methylated amorphous SiO2 as a model for SiOCH, with 2.8 Si–CH3 nm⁻² and 1.4 OH nm⁻², reaction O-H* + IMe → O* and (IMe·H)* (IMe = 1,3-dimethylimidazol-2-ylidene), 1.45 nm² cell, gas at 10 Pa
functional: transition-state theory on optB88-vdW//r2SCAN+rVV10
remark: r2SCAN+rVV10 missed its lab check on sticking probabilities; one patch of a glass that a learned potential made; the product can fall back, so it assumes a further step that takes 1 s; the slab may have a lower form
log10 of the net turnover frequency in s⁻¹ at 150 °C, neglecting competing reactions: 1.7
log10 of the net turnover frequency in s⁻¹ at 250 °C, neglecting competing reactions: 0.8
log10 of the net turnover frequency in s⁻¹ at 350 °C, neglecting competing reactions: -1.4
log10 of the net turnover frequency in s⁻¹ at 450 °C, neglecting competing reactions: -3.1

+2 charge state of the peroxide created when holes self-trap in an amorphous InGaZnO4 model cooled at 3 K/ps, on atoms within a few Å of an O site at the top of the valence band, originally bonded to Ga at 1.82 Å, Zn at 1.98 Å, Zn at 2.02 Å, Zn at 2.11 Å
functional: DD-PBE0
remark: a learned potential made the glass; not checked against measurements, and a related check on crystals missed; one site in one model
(0/+2) CTL below the CBM: 2.06 eV
(0/+2) CTL above the VBM: 1.45 eV

Mo/W5Si3/Mo sandwich with bcc (110) leads and ~10 Å of melt-quenched W5Si3, the lowest in energy of 3 small samples, listed from the bottom up, close-packed rows parallel
functional: RPBE
remark: the same calculation in r2SCAN missed its lab check; a learned potential made the glass; the film is partly ordered
W_sep (rigid) at the weakest rigid cut: 4.22 J m-2
relaxed W_sep at the weakest rigid cut: 3.34 J m-2
rigid work of adhesion of the bottom Mo/W5Si3 interface: 4.89 J m-2
rigid work of adhesion of the W5Si3/top Mo interface: 4.80 J m-2

an O vacancy in amorphous In-Ga-Zn oxide (In:Ga:Zn = 4:2:3), 168-atom sample no. 4
functional: HSE06 (relaxed in HSE06)
remark: a learned potential made the glass; not checked against measurements; the RPA puts such levels lower in energy
defect level +2/0 below EC (positive = below the CBM), with each charge state at its minimum-energy site: -0.29 eV

thermal atomic layer deposition of ruthenium on Ru(10-15) from Ru(C6H6)(1,3-cyclohexadiene) followed by O2 and then H2, doses: 10 Pa for 2 s then 100 Pa for 10 s then 100 Pa for 10 s, with 5 s purges, chd: 1,3-cyclohexadiene
functional: a mean-field microkinetic model on r2SCAN+rVV10//rev-vdW-DF2 (worse than guessing on published processes)
remark: this model missed its lab check; every site acts as a step edge in the model; the precursor already loosens a ligand as it lands; the model has no sink for the precursor's carbon, so any that stays limits growth; unlimited, CVD-like growth from an endless supply of gas, with solid C favoured
net Ru GPC at 400 °C: 44 atoms/nm²

o-HfO2 (Pca2₁, polar), (001) film at +2% biaxial strain, uniform polarization reversal with oxygen crossing the cation planes, through Pbcm
functional: RPA@r2SCAN on r2SCAN+rVV10 geometries
remark: not checked against measurements
polarization switching barrier: 174.3 meV per formula unit

amorphous In-Ga-Zn oxide (In:Ga:Zn = 4:1:1), In atom (with a share of the trapped electrons; neighbours O at 2.07, 2.11 and 2.16 Å; nearest metal In at 2.69 Å; 4.13 Å from the defect) at interstitial H (charge -1; as a hydroxyl; nearest metals In at 2.4 Å, In at 2.4 Å, In at 2.5 Å, In at 2.9 Å and Ga at 3.0 Å)
functional: DFT-r2SCAN
remark: such values missed their lab check, which had only other elements; a learned potential made the glass; metals trap two of the electrons, and in HSE06 such forms are almost never as stable as charge +1; includes a lasting rearrangement of the glass
¹¹⁵In quadrupolar coupling constant C_Q: -286 MHz
electric field gradient asymmetry parameter: 0.55

Co on the Al site at the Σ3 (112)[1-10] symmetric tilt grain boundary of CsCl-type RuAl, 1.15 solute atoms per nm²
functional: DFT-r2SCAN
closest Co-Ru approach: 2.48 Å
closest Co-Al approach: 2.99 Å
Bader charge of the Co solute: 0.23 e
additional expansion perpendicular to the boundary plane vs. the clean boundary: 0.00 Å

Si (space group Fd-3m, no. 227), ordered alloy with Mg substituting for 1 of 16 Si atoms, neutral Si15Mg cell of symmetry F-43m, in tension along [111], other stresses relaxed
functional: DFT-r2SCAN
remark: on a k-mesh that may miss the band edges
computed band gap at 0% tensile strain (highest occupied to lowest unoccupied level, zero if the solute adds carriers): 0.00 eV
computed band gap at 1% tensile strain (highest occupied to lowest unoccupied level, zero if the solute adds carriers): 0.00 eV
computed band gap at 2.5% tensile strain (highest occupied to lowest unoccupied level, zero if the solute adds carriers): 0.00 eV
computed band gap at 5% tensile strain (highest occupied to lowest unoccupied level, zero if the solute adds carriers): 0.00 eV
computed band gap at 7.5% tensile strain (highest occupied to lowest unoccupied level, zero if the solute adds carriers): 0.00 eV
computed band gap at 10% tensile strain (highest occupied to lowest unoccupied level, zero if the solute adds carriers): 0.00 eV

Σ5 (310)[001] symmetric tilt coincidence-site-lattice boundary in CsCl-type NiAl with W occupying the Ni site, one solute atom per 0.78 nm²
functional: DFT-r2SCAN
remark: not checked against measurements
ΔE_seg for the lowest-energy segregation site, bulk NiAl substitutional reference (negative = attractive): -1.46 eV

gas-phase reaction SnMe3(NSi2H6) → SnMe3 + NSi2H6, NSi2H6: disilylamido
functional: ωB97M-V//PBE0-D3(BJ)
remark: not checked against measurements
reaction enthalpy for bond cleavage at 298 K: 367.8 kJ/mol
ΔG_rxn at 298 K and 1 bar: 312 kJ/mol
ΔG_rxn at 500 K and 1 bar: 273 kJ/mol
ΔG_rxn at 700 K and 1 bar: 236 kJ/mol

β-Si3N4, O interstitial defect (O_{i})
functional: DFT-HSE06
remark: a lower state may be missing; a further charge may be stable; this method missed its lab check
lower limit of the stable charge states: -2 e

zinc-blende SiGe, Cu interstitial defect (Cu_{i}), an ordered alloy, charge 0, spin 1/2, about Td symmetry, nucleus: Si with 4 Ge at 2.40 Å, 7.21 Å from the atom with the most spin, mean of 4 alike
functional: PBEsol on HSE06 geometries
remark: probably depends on the cell's size; rough, as it's sensitive to the k-mesh; the isotropic part lacks core polarization
Si-29 contact hyperfine constant: -8.93 MHz
axial component b of the ²⁹Si hyperfine tensor (A∥ = a + 2b): -0.08 MHz

gas-phase dissociative electron attachment e⁻ + InCl2(NMe2) → InCl(NMe2) + Cl⁻
functional: r2SCAN-D4//ωB97X-D3(BJ)
remark: not checked against measurements
minimum energy thermochemically required for the reaction at 0 K: 0.02 eV

ZnS (space group F-43m, no. 216), (111) coherent twin boundary, a rotation twin, under 2% tensile biaxial strain in the plane
functional: LDA on r2SCAN geometries
electron potential-energy step across the fault, towards the cation face: 0.016 eV

bare W(110), inhibitor layer of CF3C2H4SH (bound by CF3C2H4SH → C3H4SF3* + ½ H2), 1.48 nm² cell
functional: r2SCAN+rVV10
remark: this method missed its lab check on layers' densities and losses; its electronic state is in doubt
differential reaction energy per molecule between coverages of 4 and 4.7 nm⁻²: -2.26 eV
differential reaction energy per molecule between coverages of 4.7 and 5.4 nm⁻²: -1.71 eV
differential reaction energy per molecule between coverages of 5.4 and 6.1 nm⁻²: -1.57 eV
differential reaction energy per molecule between coverages of 6.1 and 6.7 nm⁻²: 2.72 eV